Calculated properties

Bi2InBa (space group C2/c) by r2SCAN+rVV10 → single-crystal elastic constant C44 16.7 GPa, single-crystal elastic constant C55 5.7 GPa, single-crystal elastic constant C66 13.0 GPa, single-crystal elastic constant C15 -0.5 GPa, single-crystal elastic constant C25 0.6 GPa, single-crystal elastic constant C35 1.0 GPa
Cu3Pt2Fe2 (space group C2/m) by DFT (r2SCAN) → single-crystal elastic constant C46 2.5 GPa
CuY3O6 (space group P-1) by DFT (r2SCAN) → single-crystal elastic constant C45 8.2 GPa, single-crystal elastic constant C46 -4.3 GPa, single-crystal elastic constant C56 -9.5 GPa
ScSi (space group Cmcm) by DFT (r2SCAN) → single-crystal elastic constant C44 92.7 GPa, single-crystal elastic constant C55 96.7 GPa, single-crystal elastic constant C66 70.6 GPa